harmonic transition-state theory on rev-vdW-DF2 run on the reaction Rh(hfac)(CO)2* → Rh(CF3C(O)CC(CF3)O)(CO)2* + H* on Rh(111), hfac: hexafluoroacetylacetonate (remark: this method missed its lab check on barriers) finished: 200 °C forward rate constant, log10(k/s⁻¹) = 0.4, 300 °C forward rate constant, log10(k/s⁻¹) = 2.7, 400 °C forward rate constant, log10(k/s⁻¹) = 4.3, log10 of the reverse rate constant in s⁻¹ at 300 °C, per site at unit coverages = 3.7, log10 of the reaction probability per gas-surface collision at 300 °C = 0.0
harmonic transition-state theory on RPBE//rev-vdW-DF2 run on decomposition of surface-bound CH3CH2OH to surface-bound CH3CH2O and H on Mo(110) with 5.3 coadsorbed Br atoms per nm², slab area 1.12 × 10⁻¹⁴ cm² per cell (remark: the layer rearranges into a higher form than its reference, and a lower one may exist) finished: 200 °C forward rate constant, log10(k/s⁻¹) = 6.1, 300 °C forward rate constant, log10(k/s⁻¹) = 7.2, 400 °C forward rate constant, log10(k/s⁻¹) = 8.0, log10 of the reverse rate constant in s⁻¹ at 300 °C, per site at unit coverages = 1.3
harmonic transition-state theory on rev-vdW-DF2 run on the reaction Ir(C2H4)2(Cp)* + O* → Ir(C2H4)2* + cyclo[CH(O)CHCHCHCH]* on Ir(111) (remark: this method missed its lab check on barriers; only an estimate, as no saddle converged) finished: log10 of the forward rate constant in s⁻¹ at 200 °C, per site at unit coverages = 10.2, log10 of the forward rate constant in s⁻¹ at 300 °C, per site at unit coverages = 10.6, log10 of the forward rate constant in s⁻¹ at 400 °C, per site at unit coverages = 10.8, log10 of the reverse rate constant in s⁻¹ at 300 °C, per site at unit coverages = -9.5
harmonic transition-state theory on rev-vdW-DF2 run on surface reaction AlH(CH3)2Cl_ads + Cu_ads → Al(CH3)2Cl_ads + CuH_ads on Al-terminated θ-CuAl2(001) (remark: this method missed its lab check on barriers; an adsorbate has partly split; the surface itself rearranges) finished: log10 of the forward rate constant in s⁻¹ at 200 °C, per site at unit coverages = 8.5, log10 of the forward rate constant in s⁻¹ at 300 °C, per site at unit coverages = 9.3, log10 of the forward rate constant in s⁻¹ at 400 °C, per site at unit coverages = 9.9
harmonic transition-state theory on rev-vdW-DF2 run on RuOF3* → RuOF2* + F* on Ru(0001) (remark: this method missed its lab check on barriers) finished: 200 °C forward rate constant, log10(k/s⁻¹) = 8.9, 300 °C forward rate constant, log10(k/s⁻¹) = 9.6, 400 °C forward rate constant, log10(k/s⁻¹) = 10.0, log10 of the reverse rate constant in s⁻¹ at 300 °C, per site at unit coverages = 6.9
harmonic transition-state theory on optB88-vdW//rev-vdW-DF2 run on surface reaction SiICH2CHCH2_ads → SiCH2CHCH2_ads + I_ads on NiSi(111), Ni/Si termination (remark: the same calculation in rev-vdW-DF2 missed its lab check on barriers; the surface itself rearranges; the saddle has no imaginary mode on a rigid slab) finished: 200 °C forward rate constant, log10(k/s⁻¹) = 11.9, 300 °C forward rate constant, log10(k/s⁻¹) = 12.0, 400 °C forward rate constant, log10(k/s⁻¹) = 12.1
harmonic transition-state theory on r2SCAN+rVV10//rev-vdW-DF2 run on reaction Ta(NH2)Cp(CO)* → TaCp(NH)(CO)* + H* on N-terminated ε-TaN(10-11) (remark: the same calculation in rev-vdW-DF2 missed its lab check on barriers) finished: 200 °C forward rate constant, log10(k/s⁻¹) = 2.9, 300 °C forward rate constant, log10(k/s⁻¹) = 4.7, 400 °C forward rate constant, log10(k/s⁻¹) = 6.0, log10 of the reverse rate constant in s⁻¹ at 300 °C, per site at unit coverages = -2.9
harmonic transition-state theory on RPBE//rev-vdW-DF2 run on the reaction CH3C(CH)CH3* → CH3C(C)CH3* + H* on Si-terminated TaSi2(10-12) finished: 200 °C forward rate constant, log10(k/s⁻¹) = 1.6, 300 °C forward rate constant, log10(k/s⁻¹) = 3.6, 400 °C forward rate constant, log10(k/s⁻¹) = 5.0, log10 of the reverse rate constant in s⁻¹ at 300 °C, per site at unit coverages = 4.6
harmonic transition-state theory on RPBE//rev-vdW-DF2 run on the reaction CH3N(C)CH2CH2N(CH3)CH3* → CH3N(C)CH2CH2N(CH2)CH3* + H* on Al/Ni-terminated NiAl(110) finished: 200 °C forward rate constant, log10(k/s⁻¹) = -3.7, 300 °C forward rate constant, log10(k/s⁻¹) = -0.9, 400 °C forward rate constant, log10(k/s⁻¹) = 1.2, log10 of the reverse rate constant in s⁻¹ at 300 °C, per site at unit coverages = 4.6
harmonic transition-state theory on rev-vdW-DF2 run on the reaction SiH2Cl2* → SiH2Cl* + Cl* on Si-terminated CoSi2(111) precovered with 16.1 Si per nm², 1.12 nm² cell (remark: this method missed its lab check on clean surfaces' barriers) finished: 200 °C forward rate constant, log10(k/s⁻¹) = 5.0, 300 °C forward rate constant, log10(k/s⁻¹) = 6.2, 400 °C forward rate constant, log10(k/s⁻¹) = 7.1, log10 of the reverse rate constant in s⁻¹ at 300 °C, per site at unit coverages = -0.9, log10 of the reaction probability per gas-surface collision at 300 °C = -6.9
harmonic transition-state theory on r2SCAN+rVV10//rev-vdW-DF2 run on CH3NCH(O)O* → CH3NCHO* + O* on Cu(111) (remark: the same calculation in rev-vdW-DF2 missed its lab check on barriers) finished: 200 °C forward rate constant, log10(k/s⁻¹) = 10.8, 300 °C forward rate constant, log10(k/s⁻¹) = 11.1, 400 °C forward rate constant, log10(k/s⁻¹) = 11.4, log10 of the reverse rate constant in s⁻¹ at 300 °C, per site at unit coverages = 0.7
harmonic transition-state theory on optB88-vdW//rev-vdW-DF2 run on reaction AlH(N(CH3)2)2* → Al(N(CH3)2)2* + H* on Al/Sc-terminated Al3Sc(111) (remark: the same calculation in rev-vdW-DF2 missed its lab check on barriers) finished: 200 °C forward rate constant, log10(k/s⁻¹) = 9.7, 300 °C forward rate constant, log10(k/s⁻¹) = 10.4, 400 °C forward rate constant, log10(k/s⁻¹) = 10.9, log10 of the reverse rate constant in s⁻¹ at 300 °C, per site at unit coverages = 9.1, log10 of the reaction probability per gas-surface collision at 300 °C = 0.0
harmonic transition-state theory on r2SCAN+rVV10//rev-vdW-DF2 run on CH2NH* → CHNH* + H* on W(110) (remark: the same calculation in rev-vdW-DF2 missed its lab check on barriers) finished: 200 °C forward rate constant, log10(k/s⁻¹) = 10.9, 300 °C forward rate constant, log10(k/s⁻¹) = 11.3, 400 °C forward rate constant, log10(k/s⁻¹) = 11.6, log10 of the reverse rate constant in s⁻¹ at 300 °C, per site at unit coverages = 2.8, log10 of the reaction probability per gas-surface collision at 300 °C = 0.0
harmonic transition-state theory on r2SCAN+rVV10//rev-vdW-DF2 run on SiBrCl3* dissociation into SiBrCl2* and Cl* on the Si-terminated C49-TiSi2(021) surface (a < c < b) (remark: the same calculation in rev-vdW-DF2 missed its lab check on barriers) finished: 200 °C forward rate constant, log10(k/s⁻¹) = 4.7, 300 °C forward rate constant, log10(k/s⁻¹) = 6.0, 400 °C forward rate constant, log10(k/s⁻¹) = 7.0, log10 of the reverse rate constant in s⁻¹ at 300 °C, per site at unit coverages = -5.3, log10 of the reaction probability per gas-surface collision at 300 °C = -7.5
harmonic transition-state theory on r2SCAN+rVV10//rev-vdW-DF2 run on CHNC(CH3)NC* dissociation to CNC(CH3)NC* + H* on the CoSi(100) surface exposing both Co and Si (remark: the same calculation in rev-vdW-DF2 missed its lab check on barriers; the slab's lower magnetic state isn't used) finished: 200 °C forward rate constant, log10(k/s⁻¹) = 6.6, 300 °C forward rate constant, log10(k/s⁻¹) = 7.9, 400 °C forward rate constant, log10(k/s⁻¹) = 8.8, log10 of the reverse rate constant in s⁻¹ at 300 °C, per site at unit coverages = 9.1
harmonic transition-state theory on optB88-vdW//rev-vdW-DF2 run on splitting of SiHOC(CH3)(CHC(CH3)(O))* on Co(0001) into co-product adsorbates acetylacetonate (acac*) and SiH*, acac: acetylacetonate (remark: the same calculation in rev-vdW-DF2 missed its lab check on barriers) finished: 200 °C forward rate constant, log10(k/s⁻¹) = 5.6, 300 °C forward rate constant, log10(k/s⁻¹) = 6.8, 400 °C forward rate constant, log10(k/s⁻¹) = 7.7, log10 of the reverse rate constant in s⁻¹ at 300 °C, per site at unit coverages = 8.5
harmonic transition-state theory on r2SCAN+rVV10//rev-vdW-DF2 run on decomposition SiCl3F* → SiCl3* + F* over MnP-structured RhSi (011), Si termination, axes b < a < c (remark: the same calculation in rev-vdW-DF2 missed its lab check on barriers; further bonds break past the saddle) finished: 200 °C forward rate constant, log10(k/s⁻¹) = 2.3, 300 °C forward rate constant, log10(k/s⁻¹) = 4.0, 400 °C forward rate constant, log10(k/s⁻¹) = 5.2, log10 of the reverse rate constant in s⁻¹ at 300 °C, per site at unit coverages = -6.0, log10 of the reaction probability per gas-surface collision at 300 °C = -8.1
harmonic transition-state theory on rev-vdW-DF2 run on fragmentation of adsorbed SiF2N(CH3)2 into N(CH3)2 and SiF2 adspecies on Si-terminated t-WSi2(112) (remark: this method missed its lab check on barriers) finished: 200 °C forward rate constant, log10(k/s⁻¹) = 6.1, 300 °C forward rate constant, log10(k/s⁻¹) = 7.3, 400 °C forward rate constant, log10(k/s⁻¹) = 8.2, log10 of the reverse rate constant in s⁻¹ at 300 °C, per site at unit coverages = 9.2
harmonic transition-state theory on optB88-vdW//rev-vdW-DF2 run on reaction Hf(N(CH3)2)2* → Hf(CH3NCH2)(N(CH3)2)* + H* on Si-terminated HfSi(210) (axes b < c < a) (remark: the same calculation in rev-vdW-DF2 missed its lab check on barriers; the barrier may be too low, as DFT didn't follow the whole path) finished: 200 °C forward rate constant, log10(k/s⁻¹) = 6.8, 300 °C forward rate constant, log10(k/s⁻¹) = 7.8, 400 °C forward rate constant, log10(k/s⁻¹) = 8.6, log10 of the reverse rate constant in s⁻¹ at 300 °C, per site at unit coverages = 7.6
harmonic transition-state theory on rev-vdW-DF2 run on the reaction Mo(CO)5* → Mo(CO)4* + CO* on Si-terminated tetragonal MoSi2(112) (remark: this method missed its lab check on barriers) finished: 200 °C forward rate constant, log10(k/s⁻¹) = 8.1, 300 °C forward rate constant, log10(k/s⁻¹) = 8.8, 400 °C forward rate constant, log10(k/s⁻¹) = 9.3, log10 of the reverse rate constant in s⁻¹ at 300 °C, per site at unit coverages = 6.3
harmonic transition-state theory on optB88-vdW//rev-vdW-DF2 run on surface reaction SiFI3* → SiFI2* + I* on the Ni-terminated δ-Ni2Si(100) surface (axes b < a < c) (remark: the same calculation in rev-vdW-DF2 missed its lab check on barriers) finished: 200 °C forward rate constant, log10(k/s⁻¹) = 12.2, 300 °C forward rate constant, log10(k/s⁻¹) = 12.4, 400 °C forward rate constant, log10(k/s⁻¹) = 12.5, log10 of the reverse rate constant in s⁻¹ at 300 °C, per site at unit coverages = -4.7, log10 of the reaction probability per gas-surface collision at 300 °C = 0.0
harmonic transition-state theory on rev-vdW-DF2 run on step Ir(c-CCHCHCHCH)(C2H4)2(ad) → Ir(C2H4)2(ad) + c-CCHCHCHCH(ad) at the Al/Ir-terminated (110) face of IrAl (remark: this method missed its lab check on barriers) finished: 200 °C forward rate constant, log10(k/s⁻¹) = 5.2, 300 °C forward rate constant, log10(k/s⁻¹) = 6.8, 400 °C forward rate constant, log10(k/s⁻¹) = 7.8, log10 of the reverse rate constant in s⁻¹ at 300 °C, per site at unit coverages = 9.0
harmonic transition-state theory on optB88-vdW//rev-vdW-DF2 run on Si-terminated NiSi2(111): SiCl2OC(CH3)(CHC(CH3)(O))* -> SiClOC(CH3)(CHC(CH3)(O))* + Cl* (remark: the same calculation in rev-vdW-DF2 missed its lab check on barriers) finished: 200 °C forward rate constant, log10(k/s⁻¹) = 4.9, 300 °C forward rate constant, log10(k/s⁻¹) = 6.3, 400 °C forward rate constant, log10(k/s⁻¹) = 7.2, log10 of the reverse rate constant in s⁻¹ at 300 °C, per site at unit coverages = 5.8
harmonic transition-state theory on optB88-vdW//rev-vdW-DF2 run on splitting of C2H5* into CH3* and CH2* on Al-terminated γ-TiAl(110) (remark: the same calculation in rev-vdW-DF2 missed its lab check on barriers) finished: 200 °C forward rate constant, log10(k/s⁻¹) = 0.0, 300 °C forward rate constant, log10(k/s⁻¹) = 2.2, 400 °C forward rate constant, log10(k/s⁻¹) = 3.7